Calculations on a free-standing 2D crystal of TiSSe [P6₃mc] (1-layer slab) with optB88-vdW (remark: doubtful) yield a work function of 5.59 eV. Calculations on yttrium scandium aluminum nitride (Y₂ScAl₅N₈) [P1] with DFT-PBEsol yield a formation energy of -1.39 eV/atom. Calculations on a free-standing 2D crystal of indium sulfide (In₂S₃) [R3̄m] (2-layer) with r²SCAN+D3(BJ) yield a cleavage energy of 0.30 J/m2. Calculations on GeSb₂SeTe₃ [R3m] with DFT (LDA) (remark: without LO-TO splitting) yield a highest zone-center phonon frequency of 188 cm-1. With DFT-PBEsol, we obtain for InGa₂P₂As [P3m1] a formation energy of -0.28 eV/atom. With r²SCANh, we obtain for the (010) surface of TaVO5 [P21/m] (5.6 Å film) an electron affinity of 4.50 eV. With DFT-PBEsol, we obtain for the GaAl₄PSb₄(112̄0) surface [R3m] (slab thickness = 8.5 Å) a mean distance to the nearest neighbour of 2.562 Å, a distance between the film's outermost nuclei of 7.242 Å and a shortest distance between two atoms of 2.326 Å. Calculations on the (100) face of ruthenium oxide (RuO₂) [P4₂/mnm] (slab thickness = 8.9 Å) with DFT-PBE yield a surface energy of 1.37 J/m2. Calculations on a vanadium substitutional on aluminum in CsCl-type RuAl (substituted fraction x = 1/16) with r²SCAN+rVV10 (remark: doubtful: it includes the strain energy of another functional's geometry) yield a substitution energy of -0.15 eV. Calculations on In₄Ga₂NSb₅ [P3m1] with DFT-r2SCAN yield a density of states within about 0.4 eV of the Fermi level of 0.109 states/eV per atom. Calculations on a free-standing 2D crystal of BiSbSe₃ [R3m] (2-layer) with PBEsol+D3(BJ) (remark: doubtful) yield an ionization energy of 5.42 eV. Calculations on the HfMoCN(112̄0) surface [P3m1] (slab thickness = 5.9 Å) with DFT-PBEsol yield a work function of 3.97 eV.